ZrSi2 [Cmcm], 0.2 at.% excess Zr by RPBE + transition-state theory with r2SCAN vibrations (remark: the same calculation in r2SCAN missed its lab check on diffusion in compounds; a lower path may exist) -> Arrhenius activation energy at 300 °C of the net-transport (not tracer) diffusivity of Zr (along a) 1.97 eV, log10 of the net-transport (not tracer) diffusivity of Zr in cm²/s at 100 °C (along a) -34.6, log10 of the net-transport (not tracer) diffusivity of Zr in cm²/s at 300 °C (along a) -25.4, log10 of the net-transport (not tracer) diffusivity of Zr in cm²/s at 400 °C (along a) -22.8
ZrAl [Cmcm], stoichiometric crystal by PBEsol + transition-state theory with r2SCAN vibrations (remark: the same calculation in r2SCAN missed its lab check on diffusion in compounds; a lower path may exist) -> Arrhenius activation energy at 300 °C of the net-transport (not tracer) diffusivity of Zr (along c) 3.81 eV, log10 of the net-transport (not tracer) diffusivity of Zr in cm²/s at 100 °C (along c) -52.8, log10 of the net-transport (not tracer) diffusivity of Zr in cm²/s at 300 °C (along c) -34.8, log10 of the net-transport (not tracer) diffusivity of Zr in cm²/s at 400 °C (along c) -29.9
Al3Zr [Pm-3m], 0.2 at.% excess Zr by RPBE + transition-state theory with r2SCAN vibrations (remark: the same calculation in r2SCAN missed its lab check on diffusion in compounds; a lower path may exist) -> Arrhenius activation energy at 300 °C of the net-transport (not tracer) diffusivity of Zr 1.30 eV, log10 of the net-transport (not tracer) diffusivity of Zr in cm²/s at 100 °C -23.1, log10 of the net-transport (not tracer) diffusivity of Zr in cm²/s at 300 °C -17.0, log10 of the net-transport (not tracer) diffusivity of Zr in cm²/s at 400 °C -15.3
ZrSi [Cmcm], 0.2 at.% excess Si by PBEsol + transition-state theory with r2SCAN vibrations (remark: the same calculation in r2SCAN missed its lab check on diffusion in compounds; a lower path may exist) -> Arrhenius activation energy at 300 °C of the net-transport (not tracer) diffusivity of Zr (along c) 3.49 eV, log10 of the net-transport (not tracer) diffusivity of Zr in cm²/s at 100 °C (along c) -52.6, log10 of the net-transport (not tracer) diffusivity of Zr in cm²/s at 300 °C (along c) -36.2, log10 of the net-transport (not tracer) diffusivity of Zr in cm²/s at 400 °C (along c) -31.6
Zr2Si [I4/mcm], 0.2 at.% excess Si by r2SCAN + transition-state theory with r2SCAN vibrations (remark: this method missed its lab check on diffusion in compounds; a lower path may exist) -> Arrhenius activation energy at 300 °C of the net-transport (not tracer) diffusivity of Zr (in the basal plane) 4.67 eV, log10 of the net-transport (not tracer) diffusivity of Zr in cm²/s at 100 °C (in the basal plane) -64.3, log10 of the net-transport (not tracer) diffusivity of Zr in cm²/s at 300 °C (in the basal plane) -42.7, log10 of the net-transport (not tracer) diffusivity of Zr in cm²/s at 400 °C (in the basal plane) -36.6, prefactor of the net-transport (not tracer) diffusivity of Zr (in the basal plane) 0.02 cm²/s, activation volume of the net-transport (not tracer) diffusivity of Zr (in the basal plane) 1.09 atomic volumes
Zr3Al [Pm-3m], stoichiometric crystal by RPBE + transition-state theory with r2SCAN vibrations (remark: the same calculation in r2SCAN missed its lab check on diffusion in compounds; leaves out a mechanism that could be faster; a lower path may exist) -> Arrhenius activation energy at 300 °C of the net-transport (not tracer) diffusivity of Zr 2.96 eV, log10 of the net-transport (not tracer) diffusivity of Zr in cm²/s at 100 °C -40.5, log10 of the net-transport (not tracer) diffusivity of Zr in cm²/s at 300 °C -26.6, log10 of the net-transport (not tracer) diffusivity of Zr in cm²/s at 400 °C -22.7